Simulation summary

Formula	Space group	System	Functional	Remark	D(E) averaged from about 0.2 eV below to about 0.2 eV above EF [states/eV per atom]
In3P2	P-3m1	-	LDA (VWN)	doubtful	0.349
HfTa2VC2	Pm	on the lattice of TiTa2VC2	rev-vdW-DF2	-	0.407